DFT results

Formula	Space group	Case	Theory	Remark	Result
zinc-blende aluminum arsenide	-	Al-site Mo (MoAl), charge state +1, 2 unpaired electrons, free-carrier scattering neglected, defect concentration 1 × 10²⁰ cm⁻³, T = 300 K, RTA	HSE06 (partly with r2SCAN force constants) + T-matrix and Boltzmann transport	the same calculation in r2SCAN missed its lab check on dopants that give free carriers; the defect's scattering is probably a little low; leaves out scattering by the defect's spin or reorientation	frequency below which phonons carry 50% of the heat 1.7 THz; mean free path below which phonons carry 50% of the heat 220 nm
(V, N)-codoped Pbcn HfO2 with 12.5% of the cations replaced by V and 6.25% of the anions by N	-	0 GPa, Hf28V4O60N4 quasirandom supercell, single configuration	r2SCAN+rVV10	not checked against measurements	smallest pseudocubic lattice constant 4.863 Å; middle pseudocubic lattice parameter 5.152 Å; longest pseudocubic axis 5.672 Å
single F-for-O substitution in a low-density model of amorphous InGaZnO4 at 5.24 g/cm³	-	mean over 3 sites with 1 In + 1 Ga + 1 Zn around the replaced O	HSE06	a learned potential made the glass; not checked against measurements	incorporation energy of ½F2 into the O vacancy (initial charge 0, final charge +1, Fermi energy at the CBM, negative if exothermic) -3.96 eV
bare InP(110)	-	O atom (in ClMoO2; bonded to Mo, and to In of the surface; one of 2 alike) of the adsorbed product of the step MoO2Cl2 → MoO2Cl* + Cl*, coverage 0.68 per nm²	r2SCAN ΔSCF on r2SCAN+rVV10 geometries	not checked against measurements; the product may have lower forms; less sure, as electrons probably drifted into a level that the hole pulls down	ΔBE(O 1s) vs. O bonded to Mo in MoO2Cl2(g) -2.41 eV; O 1s core-level shift minus its initial-state part, relative to O bonded to Mo in gas-phase MoO2Cl2 -2.49 eV
otherwise H-covered Si(001)-2×1	-	reaction GeCl4(g) → GeCl3* + Cl* (dissociative adsorption) at the two atoms of one dimer (bare Ge and bare Ge), 2.36 nm² cell	HSE06-D3(BJ)//r2SCAN+rVV10	not checked against measurements	ΔE_ads before reaction (negative if bound) -0.58 eV; reaction energy with the separated reactants as the zero of energy, to the product -2.81 eV
TiO2(101) (anatase, clean surface)	-	ordered monolayer of the alcohol C4H10O (R-OH → RO* + H*, R = butyl, H* on a surface anion)	r2SCAN+rVV10 on rev-vdW-DF2 geometries	this kind of calculation missed its lab check; at one density or more, protons moved, so the layer isn't quite the equation's product	most stable coverage by energy per molecule (among 2.58, 3.45 and 5.17) 2.58 molecules/nm²
amorphous form of In2O3	-	In atom (with a share of the trapped electrons; neighbours O at 2.07, 2.18, 2.21 and 2.30 Å; nearest metal In at 2.97 Å; 4.66 Å from the defect) at interstitial H (charge -1; as a hydroxyl; nearest metals In at 2.4 Å, In at 2.5 Å, In at 2.6 Å, In at 2.8 Å and In at 3.1 Å)	LAK ΔSCF on r2SCAN geometries	not checked against measurements; a learned potential made the glass; the structure isn't a minimum in HSE06; metals trap two of the electrons, and in HSE06 such forms are almost never as stable as charge +1; includes a lasting rearrangement of the glass; without the cell's charged background, about 0.2 eV higher per unit of positive charge	indium 3d core-level binding energy minus its mean value in the film without defects -0.13 eV
isolated neutral Na–K diatomic system	-	lowest electronic state found, unrestricted calculation	scalar-relativistic r2SCAN	-	expectation value of the total spin-squared operator S² at r = 0.9 Å 0.00; expectation value of the total spin-squared operator S² at r = 1 Å 0.00; expectation value of the total spin-squared operator S² at r = 1.1 Å 0.00; expectation value of the total spin-squared operator S² at r = 1.2 Å 0.00; expectation value of the total spin-squared operator S² at r = 1.3 Å 0.00; expectation value of the total spin-squared operator S² at r = 1.4 Å 0.00
alpha-quartz silica	-	vacancy-H pair (V_Si–H_i), charge +1, spin 1, about C1 symmetry, nucleus: Si with 4 O at 1.57 to 1.80 Å, part of the defect, 3.48 Å from the atom with the most spin	PBEsol on HSE06 geometries	the isotropic part lacks core polarization	²⁹Si isotropic hf coupling (Axx + Ayy + Azz)/3 0.13 MHz; axial component b of the ²⁹Si hyperfine tensor (A∥ = a + 2b) -0.44 MHz
[Ga(C4H5O6)(H2O)5]²⁺ dissolved in water	-	octahedral, singlet, ligand bound by 1 carboxyl O, protonated at alcohol O ×2 and carboxyl O; ligand, in any protonation state: L-tartrate	B3LYP-D4/C-PCM with no outer waters	-	bond distance between the gallium centre and the carboxyl O donor atom 1.935 Å; shortest Ga–O(aqua) bond length 1.997 Å; maximum Ga–O distance to coordinated water 2.017 Å
wurtzite AlN doped with 4.17% Y on the cation sites	-	0 GPa, Al46Y2N48 quasirandom supercell, single configuration	LDA	-	√(C33^D/ρ) 10.42 km/s
Pt(acac)2 adsorbed on bare Cu(111)	-	intact molecule, surface coverage 0.67 nm^-2	r2SCAN+rVV10	-	net atoms-in-molecules (Bader) charge on the adsorbate -0.05 e; ΔΦ -1.22 eV
gaseous ReOCl2⁻	-	singlet, anion of: dichlorooxorhenium	ωB97X-D3(BJ)	-	net Hirshfeld charge on the Re atom 0.01 e; net Hirshfeld charge on the O atom -0.34 e; q_Hirshfeld per Cl atom -0.33 e
C	Fd-3m	F on C's site, charge 0, spin 3/2, about C3v symmetry, nucleus: F with 1 C at 1.35 Å, part of the defect, 2.02 Å from the atom with the most spin	HSE06	a state with opposed spins is lower; not HSE06's ground state	spin-up minus spin-down electron count in the atom's Voronoi cell 0.196 electrons; local s-channel spin population (PAW-sphere projection) 0.028 electrons; Np↑ − Np↓ in the atom's PAW sphere 0.105 electrons
H-terminated Ge(001)-(2×1) except at the reaction site	-	reaction SiH3* + H* → SiH2* + H2(g) (elimination from an adsorbed fragment; the group's H leaves with the other site's H) at neighbouring atoms of two dimers in one row (Ge-SiH3 and Ge-H), 2.56 nm² slab cell	rev-vdW-DF2//r2SCAN+rVV10	not checked against measurements; may be too high, as the path was followed without spin	activation energy barrier (Ea) 2.11 eV
gas-phase DI process e⁻ + Ge(NH2)4 → 2e⁻ + Ge(NH2)3⁺ + NH2	-	-	PBE0-D3(BJ)//ωB97X-D3(BJ)	not checked against measurements	thermodynamic energy threshold E_thr at 0 K 9.69 eV
isolated neutral Na–In diatomic system	-	head-on impact, CM-frame energies, lowest electronic state obtained	scalar-relativistic PBE0	not checked against measurements	r_min at 1 eV 2.183 Å; r_min at 3 eV 1.922 Å; r_min at 10 eV 1.561 Å; r_min at 30 eV 1.268 Å; r_min at 100 eV 0.992 Å; r_min at 300 eV 0.741 Å
amorphous mixed oxide of indium, gallium and zinc in the atomic proportions 5:1:3	-	O atom (bonded to 2 In and 1 Ga; 3.88 Å from the defect) at interstitial H (charge +1; as a hydroxyl; nearest metals In at 2.5 Å, In at 2.5 Å, In at 3.0 Å, In at 3.0 Å and In at 3.0 Å)	HSE06 on r2SCAN geometries	such values missed their lab check; a learned potential made the glass; the sign means little, as η is near 1	nuclear quadrupole coupling constant C_Q of ¹⁷O 4.62 MHz
H2S adsorbed on bare ZrN(100)	-	coverage 0.73 per nm², reacted: split into SH (on Zr) and H (on Zr), 1 S-H bond opened	vdW-DF2	the same calculation in r2SCAN+rVV10 missed its lab check; other products may be lower	reactive chemisorption energy, gas-phase reference (negative = exothermic) -2.18 eV
near-interfacial V_O in an amorphous HfO2/Al2O3 bilayer, both layers amorphous	-	0.1 Å into the amorphous Al2O3 from interface 1, total charge +2, reaction: H in the O vacancy + H on a nearby anion → the vacancy + H2	HISS + transition-state theory with a kT/h prefactor	one path at one site in one model; not checked against measurements	order of magnitude, log10(k/s⁻¹), of the forward rate with zero-point vibrational energy correction at 125 °C 8.1; order of magnitude, log10(k/s⁻¹), of the forward rate with zero-point vibrational energy correction at 400 °C 10.3; log10 of the ZPE-corrected reverse rate constant in s⁻¹ at 125 °C -4.9; log10 of the ZPE-corrected reverse rate constant in s⁻¹ at 400 °C 2.6
Cl_O in amorphous Ga-Zn oxide (Ga:Zn = 2:1)	-	site: O, original coordination: 3 Ga (1.84, 1.86, 1.87 Å), Fermi level: CBM, reference states: ½Cl2 and ½O2	DD-PBE0	a learned potential made the glass; not checked against measurements; one site in one model	formation energy of the defect in the +1 charge state 4.27 eV
bare W(110)	-	reaction Mo(NtBu)2(NMe2)2 → Mo(NtBu)2(NMe2)* + NMe2* (Mo(NtBu)2(NMe2)2 = bis(tert-butylimido)bis(dimethylamido)molybdenum) at a full inhibitor layer of butanal (bound by butanal → C4H7O* + ½ H2; 4.0 per nm²), 1.48 nm² cell, gas at 10 Pa	transition-state theory on rev-vdW-DF2//r2SCAN+rVV10	not checked against measurements; a structure isn't fully relaxed; from a constrained structure, not a true saddle; the final products' energy is unknown; the inhibitors move aside, over an unknown barrier; with estimated vibrations	log10(r_net / s⁻¹) per site at 150 °C, competing reactions neglected -56.1; log10(r_net / s⁻¹) per site at 250 °C, competing reactions neglected -46.7; log10(r_net / s⁻¹) per site at 350 °C, competing reactions neglected -40.2
polar orthorhombic (Pca21) ZrO2	-	(011)-oriented film, ε = 0% (biaxial), monodomain, x1 along the long cell axis, x3 along P referenced to fluorite	r2SCAN	not checked against measurements	second-order elastic constant C44 86 GPa; second-order elastic constant C55 84 GPa; second-order elastic constant C66 122 GPa
short-circuited Mo(110)/Hf0.5Zr0.5O2(001)/Mo(110) capacitor with a polar Pca2_1 film	-	8 cation layers thick, ordered alloy under +1% biaxial strain, bcc Mo strained to match the film, abrupt interfaces, single domain, polarization relative to cubic fluorite	PBEsol with a finer k-mesh on r2SCAN+rVV10 geometries	the same calculation in HSE06 missed its lab check	n-type Schottky barrier with polarisation pointing away from the interface 1.34 eV; n-type Schottky barrier with polarisation pointing towards the interface 1.01 eV; Schottky barrier for holes ΦBp (P away from the contact) 2.71 eV; Φp (P pointing toward the interface) 3.04 eV